DFT results

DFT (r2SCAN) run on CaScPd2 (P4/mmm) finished: absorption cross section per unit volume of a small sphere in water from 400 to 700 nm = 37 μm²/μm³, absorption cross section per unit volume of a small sphere in water from 700 to 1350 nm = 4.8 μm²/μm³
DFT (r2SCAN) run on Ca4RuIr2 (C2/m) finished: absorption cross section per unit volume of a small sphere in water from 400 to 700 nm = 9.6 μm²/μm³, absorption cross section per unit volume of a small sphere in water from 700 to 1350 nm = 4.5 μm²/μm³
DFT (r2SCAN) run on BaIrPdGa2 (P4/nmm) finished: absorption cross section per unit volume of a small sphere in water from 400 to 700 nm = 20 μm²/μm³, absorption cross section per unit volume of a small sphere in water from 700 to 1350 nm = 6.0 μm²/μm³
DFT (r2SCAN) run on HfCrAs2 (P-3m1) finished: absorption cross section per unit volume of a small sphere in water from 400 to 700 nm = 16 μm²/μm³, absorption cross section per unit volume of a small sphere in water from 700 to 1350 nm = 6.2 μm²/μm³
DFT (r2SCAN) run on RhPtSb2 (P-3m1) finished: absorption cross section per unit volume of a small sphere in water from 400 to 700 nm = 22 μm²/μm³, absorption cross section per unit volume of a small sphere in water from 700 to 1350 nm = 5.4 μm²/μm³
DFT (r2SCAN) run on LuOs2Al10 (Cmcm) finished: absorption cross section per unit volume of a small sphere in water from 400 to 700 nm = 8.8 μm²/μm³, absorption cross section per unit volume of a small sphere in water from 700 to 1350 nm = 3.6 μm²/μm³
DFT (r2SCAN) run on Zr2Ni6Al (P-3m1) finished: absorption cross section per unit volume of a small sphere in water from 400 to 700 nm = 14 μm²/μm³, absorption cross section per unit volume of a small sphere in water from 700 to 1350 nm = 4.1 μm²/μm³
DFT (r2SCAN) run on Rh4Al (I4/m) finished: absorption cross section per unit volume of a small sphere in water from 400 to 700 nm = 9.0 μm²/μm³, absorption cross section per unit volume of a small sphere in water from 700 to 1350 nm = 2.1 μm²/μm³
DFT (r2SCAN) run on Sc2Ni3IrGe4 (P-4m2) finished: absorption cross section per unit volume of a small sphere in water from 400 to 700 nm = 15 μm²/μm³, absorption cross section per unit volume of a small sphere in water from 700 to 1350 nm = 5.7 μm²/μm³
DFT (r2SCAN) run on BaZn2F7 (Cmmm) finished: absorption cross section per unit volume of a small sphere in water from 400 to 700 nm = 6.5 μm²/μm³, absorption cross section per unit volume of a small sphere in water from 700 to 1350 nm = 20 μm²/μm³
DFT (r2SCAN) run on beta-MoNi4 finished: absorption cross section per unit volume of a small sphere in water from 400 to 700 nm = 7.3 μm²/μm³, absorption cross section per unit volume of a small sphere in water from 700 to 1350 nm = 2.5 μm²/μm³
DFT (r2SCAN) run on Sc6P2OS3 (C2/m) finished: absorption cross section per unit volume of a small sphere in water from 400 to 700 nm = 21 μm²/μm³, absorption cross section per unit volume of a small sphere in water from 700 to 1350 nm = 16 μm²/μm³
DFT (r2SCAN) run on VMo2Ir3 (Pmmm) finished: absorption cross section per unit volume of a small sphere in water from 400 to 700 nm = 7.8 μm²/μm³, absorption cross section per unit volume of a small sphere in water from 700 to 1350 nm = 3.8 μm²/μm³
DFT (r2SCAN) run on NbNi3Si2 (C2/m) finished: absorption cross section per unit volume of a small sphere in water from 400 to 700 nm = 13 μm²/μm³, absorption cross section per unit volume of a small sphere in water from 700 to 1350 nm = 5.0 μm²/μm³
DFT (r2SCAN) run on Mg3Pd2Al9 (Immm) finished: absorption cross section per unit volume of a small sphere in water from 400 to 700 nm = 8.1 μm²/μm³, absorption cross section per unit volume of a small sphere in water from 700 to 1350 nm = 3.3 μm²/μm³
DFT (r2SCAN) run on Zr3Ir2Zn3 (P-62m) finished: absorption cross section per unit volume of a small sphere in water from 400 to 700 nm = 15 μm²/μm³, absorption cross section per unit volume of a small sphere in water from 700 to 1350 nm = 4.5 μm²/μm³